Calculated properties

crystal, symmetry, system, theory, remark, result
silicon (space group Fd-3m) substitutionally doped with tellurium to 9.2×10²⁰ atoms/cm³ (1.85 atomic percent), -, "non-SOC calculation, ordered array of neutral impurities, host at its undoped r2SCAN lattice constants", LAK on r2SCAN geometries, not checked against measurements, number of free electrons per dopant atom 2
"a rearranged form of amorphous Al2O3 with OH, after replacing 1.8 OH per nm² by Cl", -, 1.11 nm² cell, r2SCAN+rVV10, "a rebuilt layer, which a real surface needn't reach; one patch of a glass that a learned potential made", "energy of the highest occupied electronic state in the slab's upper half, with the vacuum level at zero -7.32 eV; lowest empty level of the top half of the slab, measured from vacuum -2.35 eV"
clean Mo(110) surface, -, "reaction MoCp2H2 → C10H11Mo* + H* (by C-H scission; MoCp2H2 = bis(cyclopentadienyl)dihydridomolybdenum) at a full inhibitor layer of bis(dimethylamino)dimethylsilane (bound by SiMe2(NMe2)2 → SiC6H17N2* + ½ H2; 2.0 per nm²), 1.54 nm² of surface per supercell", r2SCAN+rVV10, "the inhibitors move aside, over an unknown barrier", Bader charge of the reacting C atom at the transition state -0.46 e; Bader charge of the reacting H atom at the transition state -0.16 e
elementary step Mo(NH2)F* → Mo(HF)(NH)* on β-Mo2N(001) with Mo/N termination, -, -, r2SCAN+rVV10//rev-vdW-DF2, the same calculation in rev-vdW-DF2 missed its lab check, "E_TS − E_IS, with the adsorbed reactant as initial state 2.57 eV"
gaseous FeO(OH)2, -, name: dihydroxooxoiron, binary-encounter-Bethe (BEB) theory on Hartree-Fock orbitals with an ωB97M-V threshold, not checked against measurements; its ionization threshold is unsure; Hartree-Fock's electronic state may differ from DFT's, maximum total electron ionization cross section σ_max 7.44 Å²; electron ionization (EI) cross-section peak energy 104 eV
Si (silicon), -, "substitutional Mg (MgSi), charge -1, spin 1/2, about C3v symmetry, nucleus: Si with 4 Si at 2.35 to 2.36 Å, 5.77 Å from the atom with the most spin, mean of 3 alike", r2SCAN on HSE06 geometries, the isotropic part lacks core polarization, Si-29 contact hyperfine constant -9.98 MHz; b(²⁹Si) (A∥ = a + 2b) -2.12 MHz
gaseous SeO2Cl, -, name: chlorodioxoselenium, ωB97X-D3(BJ), -, harmonic normal-mode frequency no. 1 of 6 counted from the lowest 219 cm^-1; harmonic normal-mode frequency no. 2 of 6 counted from the lowest 258 cm^-1; harmonic normal-mode frequency no. 3 of 6 counted from the lowest 331 cm^-1; harmonic normal-mode frequency no. 4 of 6 counted from the lowest 400 cm^-1; harmonic normal-mode frequency no. 5 of 6 counted from the lowest 934 cm^-1; harmonic normal-mode frequency no. 6 of 6 counted from the lowest 944 cm^-1
the gas-phase reaction La(OSiMe3)3 → La(OSiMe3)2 + OSiMe3, -, -, a collision-limit estimate on CCSD(T)//PBE0-D3(BJ), not checked against measurements, "log10 k_∞ (s⁻¹), upper bound, 200 °C -38.7; log10 k_∞ (s⁻¹), upper bound, 300 °C -28.3; log10 k_∞ (s⁻¹), upper bound, 400 °C -21.1"
"polar orthorhombic (Pca21) Hf0.5Zr0.5O2 with Al on 6.25% of the cation sites, Si on 3.12% of the cation sites and compensating vacancies on 1.56% of the O sites", -, "stress-free, one quasi-random Zr15Hf14Al2SiO63 cell, single domain, axis 1 the long one and 3 along the polarization as counted from fluorite", DFT (LDA), "not checked against measurements; uncertain, as one strain is very soft", piezoelectric charge coefficient (d33) -2.5 pm/V; piezoelectric charge coefficient (d31) -1.8 pm/V; piezoelectric charge coefficient (d32) -3.1 pm/V; piezoelectric charge coefficient (d15) -10.1 pm/V; piezoelectric charge coefficient (d24) 12.3 pm/V
"lithium- and zirconium-codoped wurtzite GaN, with 12.5% and 25% of cation sites occupied, respectively", -, "cell and ions relaxed to zero stress, single Ga30Zr12Li6N48 SQS cell", r2SCAN+rVV10, -, V/N_cation 24.54 Å3; lattice parameter ratio c/a 1.535; ⟨u⟩ 0.3944
the aqueous cleavage of the Si-Ge bond of SiH2F-GeH3 (a cluster model of SiGe) by HF, -, "3 further explicit waters, etchant at 1 mol/L, associative path", PBE0-D3(BJ)/SMD//B3LYP-D4, this method missed its lab check; ωB97M-V's barriers for Ge and SiGe are far above those from measured etch rates, ΔG‡ at 25 °C (maximum rise in G from the reactants or any prior minimum) 71.7 kJ/mol; log10(k_Eyring/s⁻¹) per bond at 25 °C with 1 mol/L etchant 0.2
SiO2 on (001) silicon, -, "Si dangling bond (backed by three Si, a model of the Pb1 centre) near the interface, z = 0.7 Å into Si, with z = 0 at interface 2", DFT (r2SCAN), one site in one model; one charge is only metastable; the same calculation in HSE06 failed its lab check, thermodynamic transition level ε(+1/0) relative to the Si valence band maximum -0.38 eV
polar orthorhombic (Pca21) HfO2, -, (001) film at +2% biaxial strain, DFT (r2SCAN), not checked against measurements, "one third of the trace of the static dielectric tensor at fixed strain 24.3; low-frequency dielectric constant along the growth direction at constant strain 24.3; direction-averaged optical permittivity 4.69; long-axis (a) static dielectric constant, strain-clamped 20.3; ε_22^S (static) 28.1; polar-axis (c) static dielectric constant, strain-clamped 24.3"
HfSiO4, I41/amd, "N on O's site, charge +2, spin 1/2, about C1 symmetry, nucleus: Hf with 7 O at 2.01 to 2.46 Å and 1 N at 2.19 Å, 2.19 Å from the atom with the most spin", r2SCAN on HSE06 geometries, "a lower, rearranged state exists", ∫(ρ↑ − ρ↓) dV over the atom's Voronoi cell -0.008 electrons
Hf0.5Zr0.5O2 (Pca2₁) doped with Ce at 3.12% of the cation sublattice, -, "fully relaxed, one Zr16Hf15CeO64 SQS, uniform switching through the tetragonal P4_2/nmc structure", DFT (LDA), not checked against measurements, "energy barrier to polarisation reversal, ΔE_b 48.8 meV per formula unit; energy difference between the reversed and initial states at fixed dopant positions 0.1 meV per formula unit; half the switched polarization along c 55.2 μC/cm2"
reactant complex (RC) for the ligand-exchange reaction Al(CH3)2Cl + Al(C2H5)3 → Al(C2H5)(CH3)2 + Al(C2H5)2Cl in the gas phase, -, spin singlet, ωB97X-D3(BJ), -, Al–Cl distance (bond formed in the reaction) 3.71 Å; Mayer bond order (MBO) of the Al–Cl bond created during the reaction 0.00
amorphous In-Ga-Sn-O (In:Ga:Sn = 1:1:1), -, -, TASK, a learned potential made the glass; not checked against measurements, electron effective mass (mean) 0.280 m₀
gas-phase dissociation Te(vinyl)2 → Te(vinyl) + C2H3, -, -, B2GP-PLYP-D3(BJ)//ωB97X-D3(BJ), not checked against measurements, dissociation energy at 0 K 2.62 eV
NiSi (nickel monosilicide), Pnma, substitutional Mg on the Si site (MgSi), r2SCAN + defect scattering theory, not checked against measurements, "direction-averaged residual resistivity per atomic percent in the dilute limit 6.28 μΩ cm per at.%; specific residual resistivity along the a axis (dilute limit) 4.93 μΩ cm per at.%; Δρ_0,b/c in the dilute limit 7.27 μΩ cm per at.%; c-axis residual resistivity per atomic percent in the dilute limit 6.65 μΩ cm per at.%"
clean (2×1)-reconstructed Si0.5Ge0.5(001), -, "reaction SiH3CH3(g) → SiH2CH3* + H* (dissociative adsorption) at the two atoms of one dimer (bare Si and bare Si), slab model with a 2.46 nm² lateral cell", transition-state theory on r2SCAN+rVV10, this method missed its lab check on barriers; one random arrangement of the alloy, "log₁₀ of the rate of crossing the barrier from the gas, per free site, in s⁻¹, at p = 1 Torr and T = 400 °C 3.4; log₁₀ of the rate of crossing the barrier from the gas, per free site, in s⁻¹, at p = 1 Torr and T = 600 °C 3.1; log₁₀ of the rate of crossing the barrier from the gas, per free site, in s⁻¹, at p = 1 Torr and T = 800 °C 3.0; log₁₀ of the rate of crossing the barrier from the gas, per free site, in s⁻¹, at p = 1 Torr and T = 1000 °C 2.9; lg(k/s⁻¹), adsorbed state → TS, at 400 °C 10.4; lg(k/s⁻¹), adsorbed state → TS, at 600 °C 10.8"
gas-phase ion-pair formation e⁻ + BMe2(NH2) → BMe2⁺ + NH2⁻ + e⁻, -, -, PBE0-D3(BJ)//ωB97X-D3(BJ), not checked against measurements, thermochemical threshold at 0 K 11.20 eV
the gas-phase dissociative ionization e⁻ + RuF2Cl2 → RuFCl2⁺ + F + 2 e⁻, -, -, ωB97M-V//ωB97X-D3(BJ), not checked against measurements; a ground state's spin is unsure, thermochemical threshold at 0 K 13.10 eV
gas-phase dissociative electron attachment e⁻ + CH2Ph → C7H6⁻ (SMILES [CH]c1ccccc1) + H, -, parent molecule: benzyl radical, ωB97M-V//ωB97X-D3(BJ), not checked against measurements, thermochemical threshold at 0 K 3.52 eV
gas-phase ion-pair formation e⁻ + RhCp(CO) → Rh(CO)⁺ + Cp⁻ + e⁻, -, -, r2SCAN-D4//ωB97X-D3(BJ), not checked against measurements; a ground state's spin is unsure, thermochemical threshold at 0 K 9.28 eV